Calculations on a Nb8Mn(100) slab (I4/mmm) (film 19.3 angstroms in thickness) with GGA-PBEsol yield a DOS within ~0.2 eV of E_F of 1.078 states/eV per atom. With HISS, we obtain for a Mn6Co5Pt(001) slab (Immm) (film 12.1 angstroms in thickness) (remark: doubtful: the cells may be in different spin or electronic states, so their differences needn't come from the stated change) a DOS within ~0.2 eV of E_F of 0.348 states/eV per atom and a degree of spin polarisation around E_F of -31.86 %. Calculations on an isolated sheet of InAlTe3 (R3m) (2L) with DFT-LDA yield a DOS within ~0.2 eV of E_F of 0.393 states/eV per atom. Calculations on the (110) surface of Sc2TiZn3 (P4/mmm) (6.9 Å film) with GAM yield a DOS within ~0.2 eV of E_F of 1.249 states/eV per atom. Calculations on a Ta4SnC2As(11-20) slab (P-6m2) (film 4.9 angstroms in thickness) with HISS yield a DOS within ~0.2 eV of E_F of 0.363 states/eV per atom. With rVV10, we obtain for Hf2SnSe6 (C2/m) a DOS within ~0.2 eV of E_F of 0.115 states/eV per atom. With optB88-vdW, we obtain for NbMo3 (R-3m) a DOS within ~0.2 eV of E_F of 0.524 states/eV per atom and a mean carrier speed at the Fermi energy of 7.308 10⁵ m/s. Calculations on a film, in (101) orientation, of Ti4SiBi2 (~9 Å thick, indexed on the ordered crystal's axes, outermost Ti replaced by Sc) with GGA-PBEsol yield a DOS within ~0.2 eV of E_F of 1.141 states/eV per atom, a degree of spin polarisation around E_F of -4.59 % and a largest on-site spin moment of 0.424 μ_B. With HSE, we obtain for Ti2C (P-3m1) a DOS within ~0.2 eV of E_F of 0.455 states/eV per atom and a mean carrier speed at the Fermi energy of 3.903 10⁵ m/s. Calculations on a HfZrAg(110) slab (P4/mmm) (film 9.0 angstroms in thickness) with HSE yield a DOS within ~0.2 eV of E_F of 0.955 states/eV per atom. Calculations on a LaRuNiAs2(100) slab (P4/nmm) (film 4.2 angstroms in thickness) with BEEF-vdW yield a DOS within ~0.2 eV of E_F of 0.923 states/eV per atom. Calculations on a Mn2Fe3Co2(110) slab (C2/m) (film 3.8 angstroms in thickness) with GGA-PBEsol yield a DOS within ~0.2 eV of E_F of 1.135 states/eV per atom, a degree of spin polarisation around E_F of -23.58 % and a largest on-site spin moment of 2.641 μ_B. With GGA-PBEsol, we obtain for CrPd8 (I4/mmm) (remark: not the ground state) a DOS within ~0.2 eV of E_F of 1.619 states/eV per atom, a degree of spin polarisation around E_F of 39.22 %, a G_Hill of 64.94 GPa, a VRH Young's modulus of 175.6 GPa, an elastic stiffness c11 of 302.3 GPa and an elastic stiffness c12 of 121.2 GPa. Calculations on an AgAuPdSn(11-20) slab (P3m1) (film 7.7 angstroms in thickness) with r2SCAN+D3(BJ)+SOC yield a DOS within ~0.2 eV of E_F of 0.368 states/eV per atom. With GGA-PBEsol, we obtain for SrAuZn3 (I4mm) a DOS within ~0.2 eV of E_F of 0.504 states/eV per atom, a G_Hill of 19.88 GPa, a VRH Young's modulus of 54.17 GPa, an elastic stiffness c11 of 88.51 GPa, an elastic stiffness c12 of 42.12 GPa and an elastic stiffness c13 of 61.23 GPa. Calculations on a MgAgZn2(100) slab (I-4m2) (film 4.1 angstroms in thickness) with r²SCAN (remark: doubtful) yield a DOS within ~0.2 eV of E_F of 0.299 states/eV per atom. With HSE, we obtain for an Y3FeAl3Sn2(10-10) slab (P-62m) (film 6.2 angstroms in thickness) a DOS within ~0.2 eV of E_F of 0.520 states/eV per atom. Calculations on the (101) surface of Y5PtAu4 (P4/mmm) (6.9 Å film) with r²SCAN yield a DOS within ~0.2 eV of E_F of 0.629 states/eV per atom. Calculations on a NiAgAl3(11-20) slab (R3m) (film 7.1 angstroms in thickness) with BEEF-vdW (remark: doubtful) yield a DOS within ~0.2 eV of E_F of 0.495 states/eV per atom. Calculations on a (10-10) film of Pd2Ga2Al (about 11 Å thick (on the ordered crystal's own axes), with Tl for the outermost Ga) with HSE yield a DOS within ~0.2 eV of E_F of 0.317 states/eV per atom. Calculations on ZrRuAl (Cmcm) with optPBE-vdW yield a DOS within ~0.2 eV of E_F of 0.579 states/eV per atom. With HSE, we obtain for CaZn3Al (I4mm) a DOS within ~0.2 eV of E_F of 0.348 states/eV per atom. Calculations on a film, in (10-10) orientation, of TaAu5 (~13 Å slab cut parallel to {11-20} of the hexagonal parent structure, with Hg occupying the outermost Au sites) with GGA-PBEsol yield a DOS within ~0.2 eV of E_F of 0.553 states/eV per atom. With TASK, we obtain for Nb3Pd (Cmmm) a DOS within ~0.2 eV of E_F of 0.769 states/eV per atom and a mean carrier speed at the Fermi energy of 5.092 10⁵ m/s. Calculations on a Nb6WPd(100) slab (I4/mmm) (film 4.6 angstroms in thickness) with HSE yield a DOS within ~0.2 eV of E_F of 1.007 states/eV per atom. Calculations on the (100) surface of ZrNi2Cu (I4/mmm) (7.6 Å film) with HSE yield a DOS within ~0.2 eV of E_F of 0.660 states/eV per atom. Calculations on an YIrGe(110) slab (Pnma) (film 5.4 angstroms in thickness) with r²SCAN yield a DOS within ~0.2 eV of E_F of 0.473 states/eV per atom. With HSE, we obtain for a (001) film of Sc6Ag5Sn (about 7 Å thick ({110} on the underlying cubic axes), with Cd for the outermost Ag) a DOS within ~0.2 eV of E_F of 0.764 states/eV per atom. Calculations on a Ca2Cu2Sn(010) slab (C2/c) (film 11.2 angstroms in thickness) with r2SCAN+rVV10 yield a DOS within ~0.2 eV of E_F of 0.351 states/eV per atom. With GGA-PBEsol, we obtain for VCoNi2Si5 (Imm2) (remark: doubtful: the average over energy may be far from the value at the Fermi level itself, and can even change the other way) a DOS within ~0.2 eV of E_F of 0.364 states/eV per atom. With SOGGA, we obtain for a Rh3Pt7(100) slab (C2/m) (film 20.6 angstroms in thickness) a DOS within ~0.2 eV of E_F of 1.894 states/eV per atom. Calculations on Sc5Co (C2/m) with r²SCAN yield a DOS within ~0.2 eV of E_F of 1.200 states/eV per atom.